First-principles data

Calculations on CuGaAl$_{4}$ (space group C2/m) with DFT-r2SCAN yield an enthalpy of formation of 0.01 eV/atom.

Calculations on CuGaI3Cl (space group P1) with DFT-HSE06 yield a computed direct gap E$_{g}$^dir of 3.15 eV, a computed E$_{g}$^SOC of 2.97 eV and a computed direct band gap with SOC of 2.98 eV.